Simulation summary

Cd2ZnS2Se in Imm2, (100) facet, slab thickness = 4.1 Å by DFT (PBEsol) → electron affinity (EA) 3.70 eV
BiSbO4 in Cmmm, (010) facet, slab thickness = 14.9 Å by PBE+D4 → ionization potential 6.11 eV
ScAlO3 in R3, Mn substituting for Sc (site 2 of 2), 1 in 8 by RPBE (remark: doubtful: it includes the strain energy of another functional's geometry) → substitutional energy 4.55 eV
GaP, (11-20)-oriented slab, thickness ≈ 8 Å, Sb substituted for the outermost P by PBE+D3 → electron affinity (EA) 3.49 eV
Sn2GeSe6 in C2/m, sheet, 2 layers by HSE06+D3(BJ) → calculated minimum direct band gap 0.869 eV
MoTe2 in P21/m, two-dimensional (2D) nanosheet, 1L nanosheet by PBE+D3(BJ) → average distance from each atom to its closest neighbor 2.731 Å, distance between the outermost atomic planes 4.140 Å, a-axis lattice constant 3.371 Å, b 6.353 Å
ZrAgZnC2 in I-4m2, (100) facet, slab thickness = 8.1 Å by revPBE (remark: doubtful: it includes the strain energy of another functional's geometry) → surface energy σ 0.65 J m-2
ScInGaAlO6 in R3 by DFT (PBEsol) (remark: doubtful) → orientationally averaged effective hole mass (harmonic average) 3.007 m_e